[r2SCAN meta-GGA] Rb2Co2NiS4 (space group Fmmm), (110) surface, 9.8 Å film: conduction band minimum below the vacuum level = 3.33 eV
[r2SCAN meta-GGA] NiAgAl3 (space group R3m), (11-20) surface, 5.7 Å film: surface energy γ = 1.19 J/m^2